{"compound": "Rb2Cu2Cl3Br3", "space_group": "Cm, #8", "method": "DFT-PBEsol", "mean first-shell distance at the Rb site [Å]": 3.731}